Simulation summary

* Y-doped tetragonal (P42/nmc) HfO2 with Y on 6.25% of cation sites and compensating vacancies on 1.56% of O sites, unstressed, disorder represented by a single Hf30Y2O63 quasirandom cell: HSE06 (remark: not checked against measurements; the tetragonal cell is distorted, and is tetragonal only on average) average high-frequency dielectric constant ε∞ 4.38
* monoclinic (P21/c) Hf0.25Zr0.75O2, stress-free, one quasi-random Zr24Hf8O64 cell: PBEsol (remark: not checked against measurements) average high-frequency dielectric constant ε∞ 5.22